{"formula": "ordered AlP0.6Sb0.4", "sg": "I-4m2", "xc": "PET-OMat-S+D3(BJ) (machine-learned potential)", "G_VRH [GPa]": 35.08, "isotropic Young's modulus in the Voigt–Reuss–Hill (VRH) scheme [GPa]": 90.41, "c11 [GPa]": 127.4, "c12 [GPa]": 30.74, "c13 [GPa]": 56.34, "c33 [GPa]": 99.50}
{"formula": "TeSe", "sg": "C2", "xc": "rVV10", "G_VRH [GPa]": 14.93, "isotropic Young's modulus in the Voigt–Reuss–Hill (VRH) scheme [GPa]": 37.88, "alloy formation energy referenced to the P3121 phases of tellurium and selenium [meV/atom]": -18.02, "Poisson's ratio (Hill)": 0.268, "polycrystalline longitudinal sound velocity [km/s]": 2.918, "polycrystalline transverse sound velocity [km/s]": 1.642}
{"formula": "MgTiSnO5", "sg": "Cmc2_1", "xc": "SevenNet-l3i5 (machine-learned potential)", "G_VRH [GPa]": 59.62, "isotropic Young's modulus in the Voigt–Reuss–Hill (VRH) scheme [GPa]": 156.9, "highest Γ-point phonon frequency of the simulation cell [cm^-1]": 719.6, "mixing energy relative to MgTi2O5 and MgSn2O5 in the Cmcm structure [meV/atom]": 30.32, "Poisson's ratio (Hill)": 0.316, "polycrystalline longitudinal sound velocity [km/s]": 7.047}
{"formula": "ordered BeCd0.5Zn0.5TeSe", "sg": "Cm", "xc": "PET-OMat-S (machine-learned potential)", "G_VRH [GPa]": 27.52, "isotropic Young's modulus in the Voigt–Reuss–Hill (VRH) scheme [GPa]": 70.11, "highest Γ-point phonon frequency of the simulation cell [cm^-1]": 469.9, "mixing energy relative to Be2CdZnTe4 and Be2CdZnSe4 in the Cm structure [meV/atom]": 24.38}
{"formula": "Zn4Se2TeS", "sg": "I-42m", "xc": "Stillinger-Weber (force field)", "G_VRH [GPa]": 33.49, "isotropic Young's modulus in the Voigt–Reuss–Hill (VRH) scheme [GPa]": 87.61, "highest Γ-point phonon frequency of the simulation cell [cm^-1]": 419.3, "mixing energy relative to Zn2SeTe and Zn2SeS in the P-4m2 structure [meV/atom]": 6.957, "Poisson's ratio (Hill)": 0.308, "polycrystalline longitudinal sound velocity [km/s]": 4.860}
{"formula": "Cs2Pd3S4", "sg": "Fmmm", "xc": "PET-MAD-S 1.6 (machine-learned potential)", "G_VRH [GPa]": 11.24, "isotropic Young's modulus in the Voigt–Reuss–Hill (VRH) scheme [GPa]": 29.41, "Poisson's ratio (Hill)": 0.309, "polycrystalline longitudinal sound velocity [km/s]": 2.877, "polycrystalline transverse sound velocity [km/s]": 1.513, "Debye temperature from elastic constants [K]": 168.3}
{"formula": "Cd2Zn5STe6", "sg": "R3m", "xc": "PET-OMat-S (machine-learned potential)", "G_VRH [GPa]": 17.44, "isotropic Young's modulus in the Voigt–Reuss–Hill (VRH) scheme [GPa]": 45.69, "c11 [GPa]": 63.76, "c12 [GPa]": 28.10, "c13 [GPa]": 24.14, "c33 [GPa]": 81.93}
{"formula": "In2Ga5P7", "sg": "Imm2", "xc": "DFT-PBEsol", "G_VRH [GPa]": 45.41, "isotropic Young's modulus in the Voigt–Reuss–Hill (VRH) scheme [GPa]": 114.2, "Poisson's ratio (Hill)": 0.257, "Vickers hardness HV from an empirical formula [GPa]": 6.857}
{"formula": "Mn6MgInC2", "sg": "Fm-3m", "xc": "PET-OMat-S (machine-learned potential)", "G_VRH [GPa]": 64.55, "isotropic Young's modulus in the Voigt–Reuss–Hill (VRH) scheme [GPa]": 162.8, "highest Γ-point phonon frequency of the simulation cell [cm^-1]": 628.0, "mixing energy relative to Mn3InC and Mn3MgC in the Pm-3m structure [meV/atom]": -5.294, "Poisson's ratio (Hill)": 0.261, "polycrystalline longitudinal sound velocity [km/s]": 5.399}
{"formula": "Ga4As3P", "sg": "P-43m", "xc": "GFN1-xTB (tight binding)", "G_VRH [GPa]": 29.40, "isotropic Young's modulus in the Voigt–Reuss–Hill (VRH) scheme [GPa]": 75.93, "mixing energy relative to GaAs and GaP in the F-43m structure [meV/atom]": -14.63, "Poisson's ratio (Hill)": 0.291, "Vickers hardness HV from an empirical formula [GPa]": 4.439, "polycrystalline longitudinal sound velocity [km/s]": 4.610}
{"formula": "ordered Hf0.5Zr0.5Si0.5Ge0.5O4", "sg": "I-4m2", "xc": "SevenNet-l3i5 (machine-learned potential)", "G_VRH [GPa]": 86.78, "isotropic Young's modulus in the Voigt–Reuss–Hill (VRH) scheme [GPa]": 227.8, "c11 [GPa]": 356.9, "c12 [GPa]": 70.58, "c13 [GPa]": 139.6, "c33 [GPa]": 437.5}
{"formula": "ordered AgCl0.6I0.2Br0.2", "sg": "Imm2", "xc": "PET-OMAD-S (machine-learned potential)", "G_VRH [GPa]": 8.77, "isotropic Young's modulus in the Voigt–Reuss–Hill (VRH) scheme [GPa]": 24.86, "highest Γ-point phonon frequency of the simulation cell [cm^-1]": 174.2, "Poisson's ratio (Hill)": 0.417, "polycrystalline longitudinal sound velocity [km/s]": 3.095, "polycrystalline transverse sound velocity [km/s]": 1.170}